Simulation summary

r2SCAN meta-GGA predicts that tetragonal Ti2NiRu (#123) has a shortest Ti–Ni distance of 2.63 Å and a shortest Ti–Ru distance of 2.63 Å.